Computed values

* PtAuZn6 (space group C2/m): r2SCAN meta-GGA volume-normalised absorption cross-section of a small spherical particle in water over 400–700 nm 15 μm²/μm³, volume-normalised absorption cross-section of a small spherical particle in water over 700–1350 nm 2.8 μm²/μm³
* Ba2CaPtO6 (space group Fm-3m): r2SCAN meta-GGA volume-normalised absorption cross-section of a small spherical particle in water over 400–700 nm 9.2 μm²/μm³, volume-normalised absorption cross-section of a small spherical particle in water over 700–1350 nm 10 μm²/μm³